| Compound | Space group | Case | Functional | Calculated band gap [eV] |
|---|---|---|---|---|
| PtLa<sub>4</sub>SeS<sub>2</sub> | P2/m | - | DFT-r2SCAN | 0.00 |
| ordered HfTe<sub>0.75</sub>Se<sub>1.25</sub> | Pm | lattice parameters set to Pt<sub>4</sub>Te<sub>3</sub>Se<sub>5</sub> values | DFT-HSE06 | 0.00 |